Calculated properties

When Ag$_{3}$Mn$_{3}$Te$_{8}$V (R-3m) is calculated with PBEsol+DMFT, the long-time d-shell moment in the paramagnet (maximum over sites) is 3.646 Bohr magnetons and the largest instantaneous d-shell magnetic moment is 3.783 Bohr magnetons.
When Na$_{2}$NiO$_{3}$ (C2/m) (in the unit cell of Na$_{2}$PdO$_{3}$) is calculated with PBEsol+DMFT, the long-time d-shell moment in the paramagnet (maximum over sites) is 0.000 Bohr magnetons and the largest instantaneous d-shell magnetic moment is 1.218 Bohr magnetons.
When Zn2Fe3Ge (R-3m) is calculated with PBEsol+DMFT, the long-time d-shell moment in the paramagnet (maximum over sites) is 1.509 Bohr magnetons, the largest instantaneous d-shell magnetic moment is 2.149 Bohr magnetons and the quasi-particle mass in units of the bare band mass is 3.924.
We ran PBEsol+DMFT on CoFeNi$_{2}$Pt$_{2}$ (P-6m2) and found that its long-time d-shell moment in the paramagnet (maximum over sites) is 2.653 Bohr magnetons and its largest instantaneous d-shell magnetic moment is 2.843 Bohr magnetons.
When CdCo$_{2}$Fe (P4/mmm) is calculated with PBEsol+DMFT, the long-time d-shell moment in the paramagnet (maximum over sites) is 2.451 Bohr magnetons and the largest instantaneous d-shell magnetic moment is 2.668 Bohr magnetons.
When CoCs$_{5}$O$_{2}$S (P4/mmm) is calculated with PBEsol+DMFT, the long-time d-shell moment in the paramagnet (maximum over sites) is 1.987 Bohr magnetons and the largest instantaneous d-shell magnetic moment is 2.113 Bohr magnetons.
When CoPd$_{3}$Ta$_{8}$ (P4/mmm) is calculated with PBEsol+DMFT, the long-time d-shell moment in the paramagnet (maximum over sites) is 0.297 Bohr magnetons, the largest instantaneous d-shell magnetic moment is 1.448 Bohr magnetons and the quasi-particle mass in units of the bare band mass is 1.065.
When LiFe3C (Pm-3m) is calculated with PBEsol+DMFT, the long-time d-shell moment in the paramagnet (maximum over sites) is 1.220 Bohr magnetons, the largest instantaneous d-shell magnetic moment is 2.064 Bohr magnetons and the quasi-particle mass in units of the bare band mass is 3.231.
We ran PBEsol+DMFT on AlFe$_{5}$Ni$_{6}$ (Immm) (-0.75% axial strain in the [001] direction) and found that its long-time d-shell moment in the paramagnet (maximum over sites) is 2.139 Bohr magnetons and its largest instantaneous d-shell magnetic moment is 2.531 Bohr magnetons.
We ran PBEsol+DMFT on CoO$_{3}$Zr (R-3) and found that its long-time d-shell moment in the paramagnet (maximum over sites) is 2.880 Bohr magnetons and its largest instantaneous d-shell magnetic moment is 2.903 Bohr magnetons.
We ran PBEsol+DMFT on NaO$_{3}$Ru (R-3c) (remark: not the ground state) and found that its long-time d-shell moment in the paramagnet (maximum over sites) is 1.099 Bohr magnetons, its largest instantaneous d-shell magnetic moment is 1.947 Bohr magnetons and its quasi-particle mass in units of the bare band mass is 2.302.
When Co$_{3}$Ni (R-3m) is calculated with PBEsol+DMFT, the long-time d-shell moment in the paramagnet (maximum over sites) is 0.732 Bohr magnetons, the largest instantaneous d-shell magnetic moment is 1.607 Bohr magnetons and the quasi-particle mass in units of the bare band mass is 2.071.
We ran PBEsol+DMFT on CIrMgNiRu (Pmmm) and found that its long-time d-shell moment in the paramagnet (maximum over sites) is 0.216 Bohr magnetons, its largest instantaneous d-shell magnetic moment is 1.468 Bohr magnetons and its quasi-particle mass in units of the bare band mass is 1.336.
When RhSn$_{2}$ (Cmce) (+2% axial strain in the [100] direction) is calculated with PBEsol+DMFT, the long-time d-shell moment in the paramagnet (maximum over sites) is 0.031 Bohr magnetons, the largest instantaneous d-shell magnetic moment is 1.130 Bohr magnetons and the quasi-particle mass in units of the bare band mass is 1.038.
When NV$_{2}$Zr (Cmmm) is calculated with PBEsol+DMFT, the long-time d-shell moment in the paramagnet (maximum over sites) is 0.305 Bohr magnetons, the largest instantaneous d-shell magnetic moment is 1.854 Bohr magnetons and the quasi-particle mass in units of the bare band mass is 1.292.
When CrNi2In (Pm-3m) (on the lattice of CrNi2Al) is calculated with PBEsol+DMFT, the long-time d-shell moment in the paramagnet (maximum over sites) is 2.807 Bohr magnetons and the largest instantaneous d-shell magnetic moment is 3.214 Bohr magnetons.
We ran PBEsol+DMFT on Au$_{4}$Ni$_{2}$TaV (C222) (in the unit cell of TaVPt$_{4}$Ni$_{2}$) and found that its long-time d-shell moment in the paramagnet (maximum over sites) is 2.224 Bohr magnetons and its largest instantaneous d-shell magnetic moment is 2.744 Bohr magnetons.
We ran PBEsol+DMFT on As$_{2}$BaO$_{8}$V (C2/m) (biaxially strained by +1% in the (001) plane, cell otherwise fixed) and found that its long-time d-shell moment in the paramagnet (maximum over sites) is 0.987 Bohr magnetons and its largest instantaneous d-shell magnetic moment is 1.521 Bohr magnetons.
We ran PBEsol+DMFT on Ag$_{2}$Cu$_{4}$Ni (R3m) (under 15 GPa) and found that its long-time d-shell moment in the paramagnet (maximum over sites) is 0.219 Bohr magnetons, its largest instantaneous d-shell magnetic moment is 0.998 Bohr magnetons and its quasi-particle mass in units of the bare band mass is 1.512.
When V4N3 (R-3m) (on the lattice of Ti4N3) is calculated with PBEsol+DMFT, the long-time d-shell moment in the paramagnet (maximum over sites) is 0.491 Bohr magnetons, the largest instantaneous d-shell magnetic moment is 1.859 Bohr magnetons and the quasi-particle mass in units of the bare band mass is 1.533.
We ran PBEsol+DMFT on V2WMn2 (R-3m) and found that its long-time d-shell moment in the paramagnet (maximum over sites) is 0.568 Bohr magnetons, its largest instantaneous d-shell magnetic moment is 2.115 Bohr magnetons and its quasi-particle mass in units of the bare band mass is 1.481.
We ran PBEsol+DMFT on MnCo8 (I4/mmm) and found that its long-time d-shell moment in the paramagnet (maximum over sites) is 3.112 Bohr magnetons and its largest instantaneous d-shell magnetic moment is 3.412 Bohr magnetons.
We ran PBEsol+DMFT on Co$_{3}$Ti$_{5}$ (P4/mmm) (under 12 GPa) and found that its long-time d-shell moment in the paramagnet (maximum over sites) is 0.283 Bohr magnetons, its largest instantaneous d-shell magnetic moment is 1.647 Bohr magnetons and its quasi-particle mass in units of the bare band mass is 1.377.
We ran PBEsol+DMFT on FePd$_{4}$Zn (P4/mmm) (shear strain of +3.6% between the [110] and [001] directions) (remark: not the ground state) and found that its long-time d-shell moment in the paramagnet (maximum over sites) is 2.870 Bohr magnetons and its largest instantaneous d-shell magnetic moment is 2.999 Bohr magnetons.